DFT results

## Mo$_{2}$Se$_{7}$TeTi$_{2}$, ultrathin sheet
DFT (LDA) results
remark: doubtful: it includes the strain energy of another functional's geometry
mixing energy relative to isostructural TiMoSe$_{4}$ and TiMoTe$_{4}$ sheets: 2.775 meV/atom